Simulation summary

At the r²SCAN+rVV10 level, CDW phase of 1T-TiSe2 shows a formation energy from the elements of -1.3 eV/atom.
According to DFT (r2SCAN), SrGaSn in P63/mmc, No. 194 has an absorptive part of the interband relative permittivity at 3 eV of 16 and an absorptive part of the interband relative permittivity at 5 eV of 6.4.
According to DFT (r2SCAN), Tl3AgMo2O8 in P-3m1, No. 164 has a theoretical minimum direct band gap with spin-orbit coupling of 3.37 eV.
At the DFT (r2SCAN) level, Y4Ru3Pt in Pmmm shows a width of the hyperbolic region of 0.00 eV and an average interband dielectric loss factor ε″ over the 800–2500 nm band of 24.